Computed values

[r²SCAN] AlHf₄B₂Te in P-6m2, fixed Hf₄AlC₂Te cell: average DOS within approximately ±0.2 eV of the Fermi level = 0.443 states/eV per atom
[GGA-PBEsol] Sr2PtCu3 in R-3m: K0 = 78 GPa